Relaxed structures from a DFT study of Te on As's site in InGaAs2 (P-4m2)

They can include metastable forms and reference structures, such as a clean host or a free molecule. Learned potentials proposed many of the starting structures, and made any amorphous part.

A periodic cell (As127Ga64In64Te, charge +1), relaxed in HSE06:
256
Lattice="-16.6389 0 11.8529 16.6389 0 11.8529 0 16.6389 -11.8529" pbc="T T T"
As 0 14.531 -10.245
As -2.096 16.615 -7.493
As 2.095 16.615 -7.492
In -0.001 8.325 -5.931
In -0.001 12.48 -5.927
In -4.188 16.629 -5.901
In 4.186 16.629 -5.901
As -0.001 6.244 -4.335
As -4.161 10.401 -4.332
As -0.001 10.402 -4.333
As 4.16 10.4 -4.332
As -4.165 14.549 -4.321
As 4.164 14.548 -4.321
As -8.32 14.557 -4.33
As -0.001 14.559 -4.332
As 8.319 14.557 -4.33
Ga -6.241 10.402 -2.964
Ga -2.081 10.406 -2.966
Ga 2.08 10.406 -2.966
Ga 6.24 10.401 -2.964
Ga -6.246 14.556 -2.957
Ga -2.081 14.561 -2.961
Ga 2.08 14.561 -2.961
Ga 6.245 14.556 -2.957
Ga 10.397 14.555 -2.964
As -2.082 8.325 -1.597
As 2.08 8.325 -1.597
As -6.242 12.478 -1.592
As -2.081 12.482 -1.595
As 2.079 12.482 -1.595
As 6.241 12.477 -1.592
In 0 4.343 -0.141
In -4.177 4.179 0.004
In 4.176 4.178 0.004
In -8.321 8.322 0.001
In -4.164 8.331 -0.005
In -0.001 8.348 -0.004
In 4.162 8.33 -0.005
In 8.319 8.322 0.001
In -8.32 12.478 0.001
In -4.161 12.482 -0.001
In -0.001 12.488 -0.002
In 4.159 12.482 -0.001
In 8.319 12.478 0.001
In -12.463 16.619 0.004
In -8.316 16.636 0.002
In 8.315 16.636 0.001
In 12.462 16.62 0.004
As -4.223 2.08 1.58
Te 0 2.08 1.587
As 4.221 2.08 1.581
As -8.324 6.242 1.595
As 8.323 6.241 1.595
As -4.173 6.251 1.595
As -0.001 6.268 1.608
As 4.171 6.25 1.595
As -12.479 10.396 1.595
As -8.32 10.4 1.595
As -4.162 10.403 1.595
As -0.001 10.412 1.598
As 4.16 10.402 1.595
As 8.319 10.4 1.594
As 12.478 10.397 1.595
As -12.468 14.548 1.595
As 12.467 14.548 1.595
As -8.317 14.558 1.595
As -4.16 14.559 1.595
As -0.001 14.562 1.595
As 4.158 14.559 1.595
As 8.316 14.558 1.594
Ga -10.403 6.241 2.963
Ga -6.253 6.243 2.969
Ga 2.1 6.25 2.958
Ga 6.251 6.243 2.969
Ga 10.402 6.241 2.963
Ga -2.102 6.25 2.957
Ga -14.557 10.397 2.961
Ga -10.398 10.399 2.962
Ga -6.243 10.4 2.962
Ga -2.083 10.402 2.961
Ga 2.082 10.402 2.961
Ga 6.241 10.4 2.961
Ga 10.397 10.4 2.961
Ga 14.556 10.397 2.961
Ga -14.539 14.549 2.958
Ga 14.538 14.549 2.958
Ga -10.387 14.556 2.97
Ga -6.237 14.559 2.964
Ga -2.081 14.559 2.961
Ga 2.079 14.558 2.961
Ga 6.236 14.559 2.963
Ga 10.386 14.556 2.969
Ga -2.286 2.08 3.092
Ga 2.285 2.079 3.093
As -6.25 4.162 4.335
As 6.248 4.162 4.336
As -10.397 8.321 4.328
As -6.243 8.322 4.332
As -2.082 8.321 4.331
As 2.08 8.321 4.331
As 6.241 8.322 4.332
As 10.396 8.322 4.328
As -14.559 12.478 4.332
As -10.398 12.477 4.333
As -6.243 12.478 4.328
As -2.081 12.479 4.33
As 2.08 12.479 4.329
As 6.242 12.478 4.328
As 10.397 12.478 4.332
As 14.558 12.479 4.332
As -2.097 4.184 4.36
As 2.095 4.183 4.36
In -0.001 0.011 5.945
In 8.328 -0.001 5.932
In -0.001 4.149 5.945
In -8.33 4.162 5.932
In 8.328 4.162 5.932
In -12.476 8.327 5.919
In -8.322 8.321 5.927
In -4.164 8.321 5.926
In -0.001 8.318 5.924
In 4.163 8.321 5.925
In 8.321 8.322 5.927
In 12.475 8.328 5.919
In -12.477 12.478 5.927
In -8.318 12.478 5.928
In -4.164 12.472 5.919
In 0 12.474 5.921
In 4.163 12.472 5.918
In 8.317 12.478 5.927
In 12.475 12.478 5.926
In -4.159 16.637 5.922
In 0 16.631 5.918
In 4.158 16.637 5.921
In -4.188 4.17 5.952
In 4.186 4.17 5.952
As -12.476 2.08 7.515
As -8.323 2.08 7.523
As -4.166 2.08 7.528
As -0.001 2.08 7.538
As 4.165 2.08 7.529
As 8.322 2.081 7.523
As 12.475 2.081 7.516
As -12.47 6.246 7.51
As -8.321 6.242 7.523
As -0.001 6.24 7.52
As 8.319 6.243 7.523
As 12.469 6.247 7.51
As -4.165 6.251 7.531
As 4.164 6.251 7.531
As -8.32 10.4 7.522
As -4.161 10.399 7.52
As 0 10.397 7.519
As 4.16 10.399 7.52
As 8.319 10.4 7.521
As -4.17 14.553 7.51
As 0 14.556 7.517
As 4.169 14.553 7.509
Ga -10.401 2.08 8.891
Ga -6.247 2.08 8.896
Ga -2.089 2.08 8.9
Ga 2.087 2.08 8.9
Ga 6.246 2.08 8.896
Ga 10.4 2.081 8.891
Ga -10.398 6.245 8.889
Ga -6.246 6.244 8.896
Ga -2.081 6.238 8.891
Ga 2.08 6.238 8.891
Ga 6.244 6.244 8.896
Ga 10.397 6.246 8.889
Ga -14.547 6.262 8.867
Ga 14.546 6.262 8.867
Ga -6.241 10.398 8.888
Ga -2.081 10.393 8.885
Ga 2.08 10.393 8.885
Ga 6.24 10.398 8.888
Ga -2.093 14.537 8.866
Ga 2.092 14.537 8.866
Ga 6.241 14.554 8.889
As -14.52 4.169 10.226
As 14.519 4.169 10.226
As -2.12 16.63 10.225
As 2.12 16.63 10.225
As -10.394 -0.001 10.256
As -6.239 -0.001 10.259
As -2.081 0 10.26
As 2.08 0 10.26
As 6.238 -0.001 10.259
As 10.393 -0.001 10.255
As -10.394 4.161 10.256
As -6.239 4.162 10.259
As -2.081 4.161 10.26
As 2.079 4.161 10.26
As 6.238 4.162 10.259
As 10.393 4.162 10.255
As -10.398 8.322 10.257
As -6.241 8.322 10.26
As -2.08 8.318 10.257
As 2.079 8.318 10.257
As 6.24 8.322 10.26
As 10.396 8.323 10.257
As -6.242 12.477 10.256
As -2.081 12.474 10.255
As 2.081 12.474 10.255
As 6.241 12.477 10.257
In 0 16.456 11.711
In -4.163 12.468 11.847
In 0 12.451 11.848
In 4.162 12.468 11.847
In -4.161 0 11.855
In -0.001 0.002 11.854
In 4.159 0 11.855
In -8.315 4.163 11.854
In -4.161 4.161 11.855
In -0.001 4.159 11.854
In 4.159 4.161 11.855
In 8.314 4.164 11.854
In -4.16 8.317 11.852
In -0.001 8.312 11.85
In 4.159 8.317 11.852
As -8.298 2.08 13.445
As -4.154 2.081 13.447
As -0.001 2.081 13.447
As 4.152 2.081 13.447
As 8.296 2.081 13.444
As -4.159 6.24 13.448
As -0.001 6.237 13.448
As 4.158 6.24 13.448
As 0 10.387 13.451
Ga -10.353 2.08 14.828
Ga -6.226 2.081 14.819
Ga -2.077 2.081 14.815
Ga 2.076 2.08 14.815
Ga 6.225 2.08 14.818
Ga 10.352 2.08 14.827
Ga -2.08 6.241 14.814
Ga 2.079 6.241 14.814
As -10.391 -0.002 16.189
As -6.238 0 16.183
As -2.08 0 16.181
As 2.08 0 16.181
As 6.237 0 16.183
As 10.389 -0.001 16.188
As -6.238 4.161 16.183
As -2.081 4.161 16.182
As 2.079 4.161 16.181
As 6.236 4.161 16.183
As -2.081 8.321 16.183
As 2.08 8.32 16.183
In 8.309 -0.001 17.784
In -4.159 4.163 17.775
In -0.001 4.168 17.771
In 4.158 4.163 17.775
As 0 2.08 19.361
Ga -2.078 2.08 20.717
Ga 2.077 2.08 20.717

A periodic cell (As127Ga64In64Te, charge +1), relaxed in DD-r2SCAN (8% exact exchange):
256
Lattice="-16.578 0 11.8196 16.578 0 11.8196 0 16.578 -11.8196" pbc="T T T"
As -0.001 14.477 -10.211
As -2.089 16.554 -7.474
As 2.088 16.554 -7.474
In -0.001 8.294 -5.914
In -0.001 12.435 -5.91
In -4.173 16.567 -5.883
In 4.172 16.567 -5.883
In 8.298 16.576 -5.904
As -0.001 6.221 -4.319
As -4.146 10.362 -4.316
As -0.001 10.363 -4.317
As 4.145 10.362 -4.316
As -8.29 14.503 -4.314
As -4.15 14.495 -4.304
As -0.001 14.505 -4.316
As 4.149 14.495 -4.304
As 8.289 14.503 -4.314
Ga -6.218 10.363 -2.956
Ga -2.073 10.367 -2.958
Ga 2.072 10.367 -2.958
Ga 6.217 10.363 -2.955
Ga -2.073 14.507 -2.952
Ga 2.072 14.507 -2.952
Ga 10.359 14.501 -2.955
Ga -6.223 14.502 -2.948
Ga 6.222 14.502 -2.948
As -2.074 8.294 -1.596
As 2.073 8.294 -1.596
As -6.219 12.431 -1.591
As -2.073 12.435 -1.594
As 2.072 12.435 -1.594
As 6.218 12.431 -1.591
As -6.217 16.576 -1.593
As 6.215 16.576 -1.593
In -0.001 4.331 -0.144
In -4.162 4.163 0.004
In 4.161 4.163 0.004
In -8.289 8.291 0.002
In -4.148 8.3 -0.005
In -0.001 8.318 -0.004
In 4.147 8.3 -0.005
In 8.288 8.291 0.002
In -8.29 12.431 0.002
In -4.145 12.436 0
In -0.001 12.442 -0.002
In 4.144 12.436 0
In 8.289 12.431 0.002
In -12.417 16.559 0.004
In -8.285 16.575 0.002
In 8.284 16.575 0.002
In 12.416 16.559 0.004
As -4.208 2.072 1.581
Te -0.001 2.072 1.584
As 4.207 2.072 1.581
As -8.293 6.218 1.595
As -4.157 6.227 1.595
As -0.001 6.245 1.608
As 4.156 6.227 1.595
As 8.292 6.218 1.595
As -12.433 10.358 1.595
As -8.29 10.361 1.594
As -4.146 10.364 1.595
As -0.001 10.374 1.598
As 4.145 10.364 1.595
As 8.288 10.361 1.594
As 12.432 10.358 1.595
As -12.422 14.495 1.595
As -8.286 14.504 1.595
As -4.145 14.505 1.595
As -0.001 14.508 1.595
As 4.143 14.505 1.595
As 8.285 14.504 1.595
As 12.421 14.495 1.595
Ga -10.364 6.218 2.955
Ga -6.23 6.22 2.961
Ga -2.094 6.226 2.95
Ga 2.092 6.226 2.95
Ga 6.228 6.22 2.961
Ga 10.363 6.218 2.955
Ga -14.504 10.359 2.953
Ga -10.36 10.361 2.953
Ga -6.22 10.361 2.953
Ga -2.075 10.363 2.953
Ga 2.074 10.363 2.953
Ga 6.218 10.361 2.953
Ga 10.359 10.361 2.953
Ga 14.503 10.359 2.953
Ga -14.486 14.496 2.951
Ga -10.35 14.503 2.962
Ga -6.215 14.505 2.955
Ga -2.073 14.504 2.953
Ga 2.072 14.504 2.953
Ga 6.214 14.505 2.955
Ga 10.349 14.503 2.961
Ga 14.485 14.496 2.95
Ga -2.279 2.072 3.085
Ga 2.278 2.072 3.085
As -6.227 4.146 4.32
As 6.226 4.146 4.32
As -2.089 4.168 4.346
As 2.088 4.168 4.346
As -10.359 8.291 4.312
As -6.219 8.291 4.317
As -2.074 8.29 4.316
As 2.072 8.29 4.316
As 6.218 8.291 4.317
As 10.357 8.291 4.312
As -14.506 12.433 4.316
As -10.36 12.431 4.317
As -6.221 12.432 4.312
As -2.073 12.432 4.315
As 2.072 12.432 4.315
As 6.219 12.432 4.312
As 10.359 12.431 4.317
As 14.504 12.433 4.316
As -10.352 16.576 4.32
As 10.351 16.576 4.32
In -0.001 0.011 5.929
In -8.299 4.146 5.916
In -0.001 4.134 5.929
In 8.298 4.146 5.916
In -4.173 4.155 5.937
In 4.172 4.155 5.937
In -12.43 8.297 5.902
In -8.291 8.29 5.911
In -4.148 8.29 5.91
In -0.001 8.288 5.909
In 4.147 8.29 5.91
In 8.29 8.29 5.911
In 12.429 8.297 5.902
In -12.431 12.432 5.91
In -8.288 12.432 5.911
In -4.149 12.425 5.902
In -0.001 12.428 5.905
In 4.148 12.425 5.902
In 8.287 12.432 5.911
In 12.43 12.432 5.91
In -4.144 16.575 5.905
In -0.001 16.57 5.901
In 4.142 16.575 5.905
In 8.279 16.576 5.916
As -12.43 2.072 7.498
As -8.292 2.072 7.506
As -4.151 2.072 7.512
As -0.001 2.072 7.522
As 4.15 2.072 7.512
As 8.291 2.072 7.506
As 12.429 2.072 7.498
As -12.424 6.224 7.492
As -8.29 6.219 7.506
As -4.15 6.228 7.515
As -0.001 6.217 7.504
As 4.149 6.228 7.515
As 8.289 6.219 7.506
As 12.423 6.224 7.492
As -8.29 10.361 7.505
As -4.146 10.361 7.504
As -0.001 10.359 7.503
As 4.145 10.361 7.504
As 8.288 10.361 7.505
As -4.155 14.498 7.492
As -0.001 14.502 7.5
As 4.154 14.498 7.492
Ga -14.493 6.239 8.841
Ga 14.492 6.239 8.841
Ga -2.086 14.484 8.841
Ga 2.085 14.484 8.841
Ga -10.363 2.072 8.866
Ga -6.224 2.072 8.872
Ga -2.081 2.072 8.876
Ga 2.08 2.072 8.876
Ga 6.223 2.072 8.872
Ga 10.361 2.072 8.866
Ga -10.36 6.222 8.865
Ga -6.223 6.221 8.872
Ga -2.073 6.215 8.868
Ga 2.072 6.215 8.868
Ga 6.222 6.221 8.872
Ga 10.359 6.222 8.865
Ga -6.218 10.359 8.864
Ga -2.073 10.355 8.861
Ga 2.072 10.355 8.861
Ga 6.217 10.359 8.864
Ga 6.218 14.501 8.864
As -10.356 -0.002 10.223
As -2.073 -0.001 10.228
As 2.072 -0.001 10.228
As 10.355 -0.001 10.223
As -10.356 4.146 10.223
As -6.216 4.146 10.227
As -2.073 4.145 10.228
As 2.072 4.145 10.228
As 6.215 4.146 10.227
As 10.355 4.146 10.223
As -14.466 4.154 10.192
As 14.464 4.154 10.192
As -10.36 8.291 10.225
As -6.219 8.291 10.229
As -2.073 8.287 10.226
As 2.072 8.287 10.226
As 6.218 8.291 10.229
As 10.359 8.291 10.225
As -6.219 12.431 10.225
As -2.074 12.429 10.223
As 2.073 12.429 10.223
As 6.218 12.431 10.225
As -2.114 16.569 10.192
As 2.112 16.569 10.192
In -0.001 16.391 11.676
In -4.146 -0.001 11.822
In -0.001 0.001 11.821
In 4.144 -0.001 11.822
In -8.285 4.148 11.821
In -4.145 4.145 11.822
In -0.001 4.143 11.821
In 4.144 4.145 11.822
In 8.284 4.148 11.821
In -4.145 8.287 11.819
In -0.001 8.281 11.818
In 4.144 8.287 11.819
In -4.148 12.423 11.815
In -0.001 12.405 11.816
In 4.147 12.423 11.815
As -8.267 2.072 13.411
As -4.138 2.072 13.413
As -0.001 2.072 13.414
As 4.137 2.072 13.413
As 8.266 2.072 13.411
As -4.144 6.217 13.414
As -0.001 6.214 13.415
As 4.143 6.217 13.414
As -0.001 10.348 13.417
Ga -10.315 2.072 14.787
Ga -6.203 2.072 14.777
Ga -2.07 2.072 14.774
Ga 2.068 2.072 14.774
Ga 6.202 2.072 14.777
Ga 10.314 2.072 14.787
Ga -2.073 6.218 14.773
Ga 2.072 6.218 14.773
As -6.215 -0.001 16.134
As -2.073 -0.001 16.132
As 2.072 -0.001 16.132
As 6.214 -0.001 16.134
As -6.215 4.145 16.134
As -2.073 4.145 16.132
As 2.072 4.145 16.132
As 6.214 4.145 16.134
As -2.073 8.29 16.134
As 2.072 8.29 16.134
In -4.144 4.147 17.725
In 4.142 4.147 17.725
In -0.001 4.153 17.721
As -0.001 2.072 19.31
Ga -2.071 2.072 20.658
Ga 2.069 2.072 20.658

A periodic cell (As127Ga64In64Te, charge +1), relaxed in r2SCAN:
256
Lattice="-16.6121 0 11.8449 16.6121 0 11.8449 0 16.6121 -11.8449" pbc="T T T"
As 0 14.507 -10.232
As -2.094 16.588 -7.49
As 2.093 16.588 -7.49
In -0.001 8.311 -5.927
In -0.001 12.46 -5.923
In -4.182 16.602 -5.896
In 4.181 16.602 -5.896
In 8.315 16.61 -5.916
As -0.001 6.233 -4.327
As -4.154 10.383 -4.324
As -0.001 10.385 -4.325
As 4.153 10.383 -4.324
As -8.307 14.533 -4.322
As -4.159 14.524 -4.313
As -0.001 14.535 -4.324
As 4.158 14.524 -4.312
As 8.306 14.533 -4.322
Ga -6.231 10.384 -2.962
Ga -2.078 10.389 -2.964
Ga 2.076 10.389 -2.964
Ga 6.23 10.384 -2.962
Ga -6.236 14.532 -2.954
Ga -2.078 14.537 -2.958
Ga 2.076 14.537 -2.958
Ga 6.235 14.532 -2.954
Ga 10.38 14.531 -2.961
As -2.078 8.311 -1.601
As 2.077 8.311 -1.601
As -6.232 12.457 -1.595
As -2.077 12.461 -1.598
As 2.076 12.461 -1.598
As 6.23 12.456 -1.595
As -6.229 16.61 -1.597
As 6.228 16.61 -1.597
In -0.001 4.341 -0.145
In -4.17 4.172 0.004
In 4.169 4.172 0.005
In -8.307 8.308 0.002
In -4.156 8.317 -0.005
In -0.001 8.335 -0.004
In 4.155 8.317 -0.005
In 8.305 8.308 0.002
In -8.307 12.457 0.002
In -4.154 12.461 0
In -0.001 12.468 -0.002
In 4.153 12.461 0
In 8.306 12.457 0.002
In -12.443 16.593 0.005
In -8.302 16.609 0.002
In 8.301 16.609 0.002
In 12.442 16.593 0.004
As -4.217 2.076 1.585
Te -0.001 2.076 1.588
As 4.216 2.076 1.586
As -8.31 6.231 1.599
As -4.166 6.24 1.599
As 4.164 6.24 1.599
As 8.309 6.231 1.599
As -0.001 6.258 1.613
As -12.459 10.38 1.599
As -8.307 10.383 1.599
As -4.155 10.385 1.599
As -0.001 10.395 1.602
As 4.154 10.385 1.599
As 8.306 10.382 1.599
As 12.458 10.38 1.599
As -12.448 14.524 1.599
As -8.303 14.534 1.599
As -4.153 14.535 1.599
As -0.001 14.538 1.6
As 4.152 14.535 1.599
As 8.302 14.534 1.599
As 12.447 14.525 1.599
Ga -10.386 6.231 2.962
Ga -6.243 6.232 2.968
Ga -2.098 6.239 2.957
Ga 2.097 6.239 2.957
Ga 6.241 6.232 2.968
Ga 10.385 6.231 2.962
Ga -14.534 10.38 2.959
Ga -10.381 10.382 2.96
Ga -6.232 10.383 2.96
Ga -2.08 10.385 2.959
Ga 2.078 10.385 2.959
Ga 6.231 10.382 2.96
Ga 10.38 10.383 2.96
Ga 14.533 10.38 2.959
Ga -14.515 14.526 2.957
Ga -10.371 14.533 2.968
Ga -6.227 14.534 2.962
Ga -2.077 14.534 2.96
Ga 2.076 14.534 2.96
Ga 6.226 14.535 2.962
Ga 10.37 14.533 2.968
Ga 14.514 14.526 2.957
Ga -2.284 2.076 3.092
Ga 2.283 2.076 3.092
As -6.24 4.155 4.329
As 6.239 4.155 4.329
As -10.38 8.308 4.321
As -6.232 8.308 4.325
As -2.078 8.307 4.325
As 2.077 8.307 4.325
As 6.231 8.308 4.325
As 10.379 8.308 4.321
As -14.535 12.458 4.325
As -10.381 12.457 4.325
As -6.233 12.457 4.321
As -2.078 12.458 4.323
As 2.077 12.458 4.323
As 6.232 12.457 4.321
As 10.38 12.457 4.325
As 14.534 12.458 4.325
As -10.373 16.61 4.329
As 10.372 16.61 4.329
As -2.094 4.177 4.355
As 2.093 4.177 4.355
In -0.001 0.011 5.942
In -0.001 4.142 5.942
In -8.316 4.155 5.928
In -4.182 4.163 5.949
In 4.181 4.163 5.949
In 8.315 4.155 5.928
In -12.456 8.314 5.915
In -8.308 8.307 5.924
In -4.157 8.307 5.923
In -0.001 8.305 5.922
In 4.156 8.308 5.922
In 8.307 8.308 5.924
In 12.455 8.314 5.915
In -12.456 12.457 5.923
In -8.305 12.457 5.924
In -4.158 12.451 5.915
In -0.001 12.454 5.918
In 4.157 12.451 5.914
In 8.304 12.458 5.924
In 12.455 12.458 5.923
In -4.152 16.609 5.918
In -0.001 16.604 5.914
In 4.151 16.609 5.918
In 8.296 16.61 5.928
As -12.456 2.076 7.515
As -8.31 2.076 7.524
As -4.159 2.076 7.529
As -0.001 2.076 7.539
As 4.158 2.076 7.529
As 8.308 2.076 7.524
As 12.455 2.076 7.515
As -12.449 6.237 7.509
As -8.307 6.232 7.523
As -4.159 6.24 7.532
As -0.001 6.23 7.521
As 4.158 6.241 7.532
As 8.306 6.232 7.523
As 12.448 6.237 7.509
As -8.307 10.382 7.522
As -4.154 10.382 7.521
As -0.001 10.38 7.52
As 4.153 10.382 7.521
As 8.305 10.383 7.522
As -4.164 14.528 7.509
As 0 14.531 7.517
As 4.163 14.528 7.509
Ga -10.384 2.076 8.885
Ga -6.237 2.076 8.891
Ga -2.085 2.076 8.895
Ga 2.084 2.076 8.895
Ga 6.236 2.076 8.891
Ga 10.383 2.076 8.885
Ga -10.381 6.234 8.884
Ga -6.236 6.233 8.891
Ga -2.078 6.228 8.887
Ga 2.076 6.228 8.886
Ga 6.235 6.233 8.891
Ga 10.38 6.235 8.883
Ga -14.523 6.251 8.859
Ga 14.522 6.252 8.859
Ga -6.231 10.381 8.883
Ga -2.077 10.376 8.88
Ga 2.076 10.376 8.88
Ga 6.23 10.381 8.883
Ga -2.09 14.513 8.859
Ga 2.089 14.513 8.859
Ga 6.231 14.531 8.883
As -10.378 -0.002 10.244
As -2.078 -0.001 10.249
As 2.077 -0.001 10.249
As 10.376 -0.001 10.244
As -14.495 4.162 10.213
As -10.378 4.154 10.244
As -6.229 4.155 10.248
As -2.078 4.154 10.249
As 2.077 4.154 10.249
As 6.228 4.155 10.248
As 10.376 4.154 10.244
As 14.494 4.162 10.213
As -10.381 8.308 10.246
As -6.232 8.308 10.25
As -2.077 8.304 10.246
As 2.076 8.304 10.246
As 6.23 8.308 10.249
As 10.38 8.308 10.246
As -6.232 12.457 10.246
As -2.078 12.454 10.244
As 2.077 12.454 10.244
As 6.231 12.457 10.246
As -2.118 16.603 10.213
As 2.117 16.603 10.213
In 0 16.424 11.7
In -4.154 -0.001 11.848
In -0.001 0.001 11.847
In 4.153 -0.001 11.847
In -8.302 4.156 11.847
In -4.154 4.154 11.848
In -0.001 4.152 11.847
In 4.153 4.154 11.847
In 8.301 4.156 11.847
In -4.154 8.304 11.844
In -0.001 8.297 11.843
In 4.153 8.304 11.844
In -4.156 12.448 11.84
In -0.001 12.43 11.841
In 4.155 12.448 11.84
As -8.284 2.076 13.44
As -4.147 2.076 13.443
As -0.001 2.076 13.444
As 4.145 2.076 13.443
As 8.283 2.076 13.44
As -4.153 6.23 13.444
As -0.001 6.227 13.445
As 4.152 6.23 13.444
As -0.001 10.37 13.447
Ga -10.336 2.076 14.818
Ga -6.216 2.076 14.808
Ga -2.074 2.076 14.805
Ga 2.073 2.076 14.805
Ga 6.214 2.076 14.808
Ga 10.335 2.076 14.818
Ga -2.077 6.231 14.805
Ga 2.076 6.231 14.805
As -6.228 -0.001 16.168
As -2.077 -0.001 16.166
As 2.076 -0.001 16.166
As 6.227 -0.001 16.168
As -6.228 4.154 16.168
As -2.077 4.154 16.166
As 2.076 4.154 16.166
As 6.227 4.154 16.168
As -2.078 8.307 16.168
As 2.077 8.307 16.168
In -4.152 4.156 17.763
In -0.001 4.161 17.759
In 4.151 4.156 17.763
As -0.001 2.076 19.352
Ga -2.075 2.076 20.702
Ga 2.074 2.076 20.702
